Simulation summary

reaction CH2C* + O* → CHC* + OH* on the Rh(100) surface by optB88-vdW//rev-vdW-DF2 (remark: not checked against measurements) => ΔE of reaction with adsorbates at infinite separation -0.17 eV